* ErNi₂Ge₂ in I4/mmm, no. 139: r²SCAN ⟨q_Bader⟩(Er) 1.68 e, ⟨q_Bader⟩(Ni) -0.36 e, ⟨q_Bader⟩(Ge) -0.48 e
* Fe₅Co in C2/m, no. 12: r²SCAN elastic stiffness constant C44 131 GPa, elastic stiffness constant C55 97.5 GPa, elastic stiffness constant C66 117 GPa, elastic stiffness constant C15 -29.9 GPa, elastic stiffness constant C25 0.3 GPa, elastic stiffness constant C35 40.8 GPa
* Ca₃Pt₉B₂As in P3̄m1, no. 164: r²SCAN n(Pt 5d) per atom summed over filled states 9.1, DOS-weighted average of E − EF over occupied Pt 5d states -3.40 eV, n(B 2p) per atom summed over filled states 2.7, DOS-weighted average of E − EF over occupied B 2p states -5.28 eV, n(As 4s) per atom summed over filled states 1.6, DOS-weighted average of E − EF over occupied As 4s states -12.72 eV
* arsenic pentafluoride in I4/m, no. 87: r²SCAN+rVV10 shifted to the HSE06 gap lowest photon energy with direct absorption coefficient α_dir ≥ 1 μm⁻¹ 7.23 eV, theoretical excess of the optical onset over the energy gap 0.51 eV, lowest photon energy with direct absorption coefficient α_dir ≥ 10 μm⁻¹ 7.60 eV, absorption coefficient at 589 nm from direct transitions 0.00 per μm, ideal PCE at 0.5 μm absorber thickness (direct transitions only) 0.0 %
* AuGa₅Te₈ in P4̄2m, no. 111: r²SCAN with spin–orbit coupling hole-band spin splitting 0.00 meV, valence-band spin-splitting strength αv 0.09 eV Å, conduction band spin-splitting energy 9 meV, conduction band spin splitting parameter αc 0.43 eV Å
* C6H7BrO4 in P-1: r²SCAN+rVV10 B0 11 GPa
* La₄ScTe₇ in Cm, no. 8: r²SCAN+rVV10 shortest Sc–Te bond length 2.93 Å, shortest La–Te bond length 3.12 Å
* Hf₆Ga₂B in P6̄2m, no. 189: r²SCAN Drude plasma frequency 3.35 eV, square root of the mean-square Fermi velocity 3.33 ×10⁵ m/s, electrical resistivity times electron MFP 15.6 ×10⁻¹⁶ Ω m², ωp,min 1.86 eV, maximum Drude plasma frequency 5.18 eV, ρλ along the most favorable axis 6.94 ×10⁻¹⁶ Ω m²